SiH3 adsorbed on Ni-terminated δ-Ni2Si(100) (axes b < a < c) precovered with 22.9 Ni per nm², 1.05 nm² of surface per periodic cell by RPBE//rev-vdW-DF2 (remark: the same calculation in rev-vdW-DF2 missed its lab check on clean surfaces) -> formation energy ΔEf with respect to gaseous SiH4 and H2 -1.69 eV, ΔΔE_ads vs. clean surface (positive = weaker binding) -0.39 eV
GaN(0001) slab with a mixed top termination of 75% Ga–OH and 25% Ga–H2O, C atom (in C5HF6O2, which has no bond to the surface; bonded to H and 2 C) of reacted hexafluoroacetylacetone (enol) (split into C5HF6O2 (with no bond to the surface) and H (on O)), surface coverage 0.95 nm⁻² by PBEsol ΔSCF on r²SCAN+rVV10 geometries (remark: not checked against measurements; the slab has an unscreened polarization field; the surface is metastable, as it has a lower form; other products may be lower) -> C 1s core-level shift relative to C bonded to H and 2 C in gas-phase Hhfac -2.34 eV
CCCO* → C2* + CO* on Rh(100) by rev-vdW-DF2 (remark: this method missed its lab check) -> activation energy (Ea) relative to the adsorbed reactant state 0.63 eV
molybdenum monocarbide (MoC) in P-6m2, vacancy-mediated migration of Ti, occupying the Mo lattice site, associated with a missing Mo atom by r²SCAN (remark: not checked against measurements; activation energies built on it missed their lab check) -> migration energy in the (001) plane 3.01 eV, upper bound on the 3D migration barrier 3.34 eV, highest saddle-point energy for solute jumps, relative to the most stable solute–vacancy pair 1.74 eV
hydroxylated α-Al2O3(0001) termination with 15.3 μ-OH/nm², C atom (in C4H10AlO3; bonded to 2 H, O and C) of the adsorbed product of the step O-AlEt2* + O3 → O-AlEt(CH2CH2-OOOH)* (earlier: AlEt3 monomer binds at O-H and loses Et as C2H6), surface coverage 0.73 nm⁻² by PBEsol ΔSCF on r²SCAN+rVV10 geometries (remark: not checked against measurements; the product may have lower forms) -> C 1s core-level shift with respect to C bound to 3 H and one C in gas-phase triethylaluminum -0.02 eV
a-Ga-Zn-O (cation ratio Ga:Zn = 1:2), O atom (neighbours Ga at 1.93 Å (which has 3 O), Zn at 2.02 Å (4 O), Zn at 2.02 Å (4 O), Zn at 2.04 Å (4 O); 2.87 Å from the defect) at an O vacancy holding one H (charge 0; as H on metal; the missing O was bonded to 2 Ga and 1 Zn; nearest metals Zn at 1.7 Å, Ga at 2.1 Å, Ga at 2.1 Å, Ga at 3.4 Å and Zn at 3.4 Å) by r²SCAN (remark: a learned potential made the glass; it may ionize in a larger cell; this form is never the stable one in HSE06) -> site-projected s spin magnetisation (PAW sphere) 0.009 electrons, p component of the local spin magnetization in the PAW sphere 0.056 electrons
the aqueous cleavage of the Si-O bond of SiH2(GeH3)-OH (a cluster model of SiGe) by water, 3 further explicit waters, in pure water, associative path by r²SCAN-D4/SMD//B3LYP-D4 (remark: this method missed its lab check) -> activation free energy at 25 °C (largest rise from the reactants or any earlier minimum) 77.8 kJ/mol, log10 of the per-bond transition state theory rate in s⁻¹ at 25 °C in pure H2O -0.8
3C-silicon carbide in F-43m, Zn replacing Si, 3C polytype, charge -1, spin 1/2, about C3v symmetry, nucleus: Zn with 4 C at 2.01 to 2.19 Å, part of the defect, 2.19 Å from the atom with the most spin by HSE06 (remark: the isotropic part lacks core polarization) -> ⁶⁷Zn HFC tensor eigenvalue of least magnitude -14.0 MHz, principal component of A(⁶⁷Zn) with the second-largest absolute value -48.2 MHz, ⁶⁷Zn principal hyperfine coupling constant (largest in magnitude) -48.2 MHz
2H-aluminum nitride, P replacing Al, μ_tot(q = -1) = 1 μB, μ_tot(q = -2) = 0 μB by r²SCAN (remark: one charge is never the lowest (negative U); such energies were too low in their lab check) -> E_abs for electron photoemission to the conduction band from q = -2 (vertical) 1.76 eV, Eem^vert (h⁺ capture, initial q = -2) 3.14 eV
interstitial H in amorphous In-Ga-Zn oxide (In:Ga:Zn = 10:1:1), 177-atom sample no. 2 by HSE06 (remark: a learned potential made the glass; the activation energy is too high, to judge by measurements) -> macroscopic migration barrier, highest saddle on the easiest long-range path minus deepest-site energy, q = +1 1.50 eV
reaction Ru(CH2CHCHCH2)(PhEt)* → Ru(PhEt)* + CH2CHCHCH2* on Ru(10-11), PhEt: ethylbenzene by rev-vdW-DF2 (remark: this method missed its lab check; an adsorbate's ring lies on the surface, and has nearly left its metal) -> activation energy (Ea) relative to the adsorbed reactant state 0.12 eV
c-silicon, substitutional Ge next to substitutional S, charge +1, spin 1/2, about C3v symmetry, nucleus: S with 3 Si at 2.34 Å, part of the defect, 2.87 Å from the atom with the most spin by r²SCAN on HSE06 geometries -> e²Qq/h of ³³S 14.7 MHz, Voronoi atomic spin population ρ 0.052 electrons
a-In-Zn-O (cation ratio In:Zn = 1:3), Zn atom (bonded to 5 O; to 4 O without the defect; 3.35 Å from the defect) at interstitial H (charge -1; as H on metal; nearest metals Zn at 1.6 Å, Zn at 1.9 Å, In at 2.2 Å, Zn at 3.0 Å and Zn at 3.1 Å) by r²SCAN (remark: not checked against measurements; a learned potential made the glass; usually not the lowest form at this charge; without the cell's charged background, about 0.2 eV higher per unit of positive charge; with the core hole its sign may differ) -> Zn 1s binding energy shift in the initial-state approximation, relative to the Zn mean in the pristine film -0.31 eV, initial-state chemical shift of the Zn 1s XPS binding energy from the same atom's defect-free value -0.58 eV
vacuum-separated ZrO2 (100) slab containing 6 cation planes and constructed from the non-centrosymmetric orthorhombic structure (space group Pca2_1), polar axis along c, 1×2 supercell, clean surfaces, 2 Lu substituting for Zr in the second cation layer, 1 O vacancy, both per 51 Å² supercell by one-shot HSE06 on r²SCAN+rVV10 orbitals and geometries (remark: the same calculation in r2SCAN+rVV10 missed its lab check; the doped film is only metastable; the doped film is only metastable with the dopants in the middle; includes a rearrangement of a face with the dopants in the middle) -> E_seg of Lu from mid-film, negative = favorable -0.078 eV per Lu
reaction of WH(O)Cl3 with H2 to form WH2(O)Cl2 and HCl in the gas phase by r²SCAN-D4//ωB97X-D3(BJ) (ωB97X-V for some structures) (remark: the same calculation in ωB97M-V missed its lab check on activation energies) -> 298 K activation enthalpy for the singlet channel measured from the separated-reactant asymptote 107.7 kJ/mol
hafnium oxide (HfO2) in Pca2_1, Mg replacing Hf next to Si replacing Hf, charge -3, spin 1/2, about C1 symmetry, nucleus: O with 1 Si at 1.68 Å and 2 Hf at 2.17 to 2.21 Å, 1.68 Å from the atom with the most spin by HSE06 (remark: the electron may be partly the host's own; the sign means little, as η is near 1) -> ¹⁷O CQ 3.12 MHz, EFG asymmetry parameter η 0.93
wet-chemical oxidation of the Ge-Ge bond in a Ge(GeH3)(OH)F-GeH3 cluster representing germanium by aqueous HO2⁻, 1 M etchant, +3 explicit H2O, multi-step oxidation by LC-ωPBE-D3(BJ)/SMD//B3LYP-D4 (remark: this method missed its lab check; ωB97M-V's barriers for Ge and SiGe are far above those from measured etch rates) -> activation free energy at 25 °C (largest rise from the reactants or any earlier minimum) 95.3 kJ/mol, log10 of the Eyring rate constant per bond (s⁻¹) at 25 °C and 1 M etchant -3.9
a-Al2O3/a-SiO2 stack, Si atom (bonded to 3 O at 1.58 to 1.62 Å and 1 F at 1.70 Å; bonded to the added F; 0.2 Å into the amorphous Al2O3 from the interface) at an O vacancy with added 2 F (charge 0; 0.2 Å into the amorphous Al2O3 from the interface) in a stack by r²SCAN ΔSCF on HSE06 geometries (remark: atoms' shifts narrowly missed their lab check; one small model of the interface; the frozen core made Si's shifts 12% too large in test molecules) -> ΔBE (Si 2p, same atom, with defect minus without) 1.32 eV
rutile TiO2 with 1 Sc for Ti and 1 V for Ti in 16 formula units, lowest arrangement found, stress-free, space group Cm, the ideal rutile cell's axes a ≤ b by r²SCAN+rVV10 (remark: not checked against measurements) -> a 4.596 angstrom, cell length b 4.596 angstrom, unit cell parameter c 2.960 angstrom, formula unit volume Vfu 31.26 Å^3, largest deviation of α, β or γ from 90° 0.2 degrees
SrF2 (111), reaction Sr(CO)* + CO(g) → Sr(CO)2* at a top Sr atom (originally bonded to 7 F), simulation cell with a 1.29 nm² cross-section parallel to the surface by rev-vdW-DF2//r²SCAN+rVV10 (remark: not checked against measurements; a state may be metastable) -> reaction energy of the ligand's uptake 1.62 eV
zinc blende gallium phosphide, P-on-Ga antisite defect, μ_tot(q = +1) = 1 μB, μ_tot(q = 0) = 0 μB by DD-r²SCAN (remark: from an extrapolated curve; such values missed their lab check) -> ΔE_rel at q = +1, initial geometry q = 0 1.40 eV
gas-phase protolysis Ni(EtCp)2 + HCOOH → Ni(EtCp)(HCOO) + EtCpH, EtCpH: 1-ethylcyclopentadiene by transition-state theory with Eckart tunneling on PW6B95-D3(BJ)//ωB97X-D3(BJ) (remark: the same calculation in ωB97M-V missed its lab check on rates) -> base-10 logarithm of the limiting high-pressure rate constant k∞ in cm³ molecule⁻¹ s⁻¹ at 100 °C -24.2, base-10 logarithm of the limiting high-pressure rate constant k∞ in cm³ molecule⁻¹ s⁻¹ at 200 °C -22.4, base-10 logarithm of the limiting high-pressure rate constant k∞ in cm³ molecule⁻¹ s⁻¹ at 300 °C -21.1, base-10 logarithm of the limiting high-pressure rate constant k∞ in cm³ molecule⁻¹ s⁻¹ at 400 °C -20.2
α-cristobalite SiO2(101) with 4.9 single silanols per nm², C atom (in C12H29O4Zr; bonded to H, O and 2 C; C-O 1.40 Å, C-C 1.52 Å; one of 3 alike) of reacted Zr(OiPr)4 (turned into C12H29O4Zr (with H from the slab, on O)), coverage 0.61 per nm² by r²SCAN ΔSCF on r²SCAN+rVV10 geometries (remark: its lab check passed, but had no case like this; other products may be lower) -> C 1s core ionization energy (relative to the vacuum level of the surface with no adsorbate, calibrated using one experimental peak) 291.37 eV
oxygen vacancy in amorphous Sn–Zn–O (Sn:Zn = 2:1) by HSE06 (relaxed in HSE06) (remark: a learned potential made the glass; not checked against measurements; the RPA puts such levels lower in energy; some of its traps are shallow in r2SCAN, and may ionise in a larger cell) -> standard deviation of the ε(+2/0) transition level across defect sites 0.45 eV, σ of ε(+2/0) over sites, after any downhill hop at each charge 0.45 eV, σ_sites of the +2/0 transition level, both charges at a single site 0.25 eV
Ge(100)-(2×1), with one Cl on each dimer atom, N atom (in C8H24HfN4; bonded to 2 C and Hf, and to Ge of the surface) of reacted Hf(NMe2)4 (turned into C8H24ClHfN4 (with Cl from the slab, on Ge)), coverage 0.78 per nm² by PBEsol ΔSCF on r²SCAN+rVV10 geometries (remark: its lab check passed, but had no case like this; other products may be lower) -> N 1s core ionization energy (relative to the vacuum level of the surface with no adsorbate, calibrated using one experimental peak) 404.41 eV
a-Ga-Zn-O (cation ratio Ga:Zn = 1:1), O atom (bonded to 3 Ga; 3.98 Å from the defect) at interstitial H (charge -1; as H on metal; nearest metals Zn at 1.6 Å, Zn at 1.7 Å, Ga at 3.2 Å, Ga at 3.2 Å and Ga at 3.5 Å) by HSE06 on r²SCAN geometries (remark: such values missed their lab check; a learned potential made the glass; usually not the lowest form at this charge; includes a lasting rearrangement of the glass) -> ¹⁷O NMR quadrupolar coupling parameter C_Q 5.55 MHz
the reaction Ni(EtCp)2(g) + 2 SiH2Cl2(g) → NiSi2(s) + 2 cyclo[C(CHCH3)CHCHCHCH](g) + H2(g) + 4 HCl(g) by optB88-vdW//rev-vdW-DF2 (remark: this method missed its lab check, putting depositions too far uphill) -> reaction energy from total electronic energies 3.55 eV, Gibbs free energy of reaction at 200 °C and 1 bar partial pressure of each gas 0.69 eV, Gibbs free energy of reaction at 300 °C and 1 bar partial pressure of each gas 0.17 eV, Gibbs free energy of reaction at 400 °C and 1 bar partial pressure of each gas -0.35 eV
pristine Co(0001), C atom (bonded to H and 2 C; one of 5 alike) of intact adsorbed MgCp2, surface coverage 1.19 nm⁻² by r²SCAN+rVV10 (remark: partly dissociated, with a bond stretched by over 18%; at best metastable, as a reacted form is lower) -> bond distance R(C–H) 1.08 angstrom, minimum bond distance r_min(C–C) 1.40 angstrom, max. C-C bond distance 1.42 angstrom, z coordinate relative to the highest non-hydrogen atom of the slab without adsorbate 3.4 angstrom
a-In-Zn-O (cation ratio In:Zn = 2:1), In atom (bonded to 5 O; 3.34 Å from the defect) at an O vacancy holding two H (charge 0; as two H on metals; the missing O was bonded to 3 In and 1 Zn; nearest metals In at 2.0 Å, In at 2.1 Å, In at 2.4 Å, Zn at 2.7 Å and In at 3.3 Å) by r²SCAN (remark: such values missed their lab check, which had only other elements; a learned potential made the glass) -> C_Q(¹¹⁵In) -177 MHz, EFG asymmetry parameter η 0.71
amorphous indium gallium zinc oxide with an atomic ratio of In:Ga:Zn = 2:1:2, Ga atom (with a share of the trapped electrons; neighbours O at 1.92, 1.94 and 2.01 Å; nearest metal Zn at 2.49 Å; 1.58 Å from the defect) at an O vacancy (charge 0; the missing O was bonded to 2 In, 1 Ga and 1 Zn; nearest metals Zn at 1.5 Å, Ga at 1.6 Å, In at 2.7 Å, In at 2.7 Å and Zn at 3.2 Å) by r²SCAN ΔSCF (remark: not checked against measurements; a learned potential made the glass) -> core-electron binding energy shift ΔCEBE of Ga 2p from the Ga mean in the defect-free film -0.27 eV
gaseous CH2=C=O, name: ketene by binary-encounter-Bethe (BEB) theory on G0W0 levels//ωB97X-D3(BJ) (remark: not checked against measurements) -> σ_ion (total, electron impact, 10 eV) 0.0240 Å², σ_ion (total, electron impact, 12 eV) 0.269 Å², σ_ion (total, electron impact, 15 eV) 0.625 Å², σ_ion (total, electron impact, 20 eV) 1.63 Å², σ_ion (total, electron impact, 30 eV) 3.45 Å², σ_ion (total, electron impact, 50 eV) 5.14 Å²
reaction of HCl with Zn(OH)(H2O)2–TeH (model compound for ZnTe) that cleaves the Zn–Te linkage in aqueous solution, via initial addition of the incoming ligand to the metal, 1 M etchant as a preformed complex, 3 added explicit waters by ωB97M-V/SMD//B3LYP-D4 (remark: this method missed its lab check; includes the metal's uptake of water; the metal may hold too few waters) -> complexation free energy at 25 °C (reactant complex minus separated reactants) -60.5 kJ/mol, ΔG of TS1 for Zn-Cl bond formation at 25 °C with respect to the separate reactants -46.6 kJ/mol, G(intermediate) − G(separated reactants) at 25 °C (bond intact, new non-aqua ligand on the metal) -79.4 kJ/mol, free energy of the product complex with respect to the isolated reactants at 25 °C -47.1 kJ/mol